DFT results

Zr8Cu2AsP (P4/m), at 20 GPa | AM05 | density of electronic states g(E) within roughly 0.4 eV on either side of the Fermi level 0.792 states/eV per atom
Cr4ZnGa (P4/nmm) | r2SCAN+rVV10 (remark: not the ground state; doubtful: the cells may be in different spin or electronic states, so their differences needn't come from the stated change) | density of electronic states g(E) within roughly 0.4 eV on either side of the Fermi level 0.440 states/eV per atom
Hf2Te (C2/m), +3% equibiaxial strain in (001), other strain components zero | DFT (PBEsol) | density of electronic states g(E) within roughly 0.4 eV on either side of the Fermi level 0.755 states/eV per atom | strain energy E_s 24.23 meV atom⁻¹ | mean in-plane stress σ_∥ (positive = tensile) 5.293 GPa
Au9In3Bi2Sb (R3), at 2 GPa | r2SCAN meta-GGA | density of electronic states g(E) within roughly 0.4 eV on either side of the Fermi level 0.321 states/eV per atom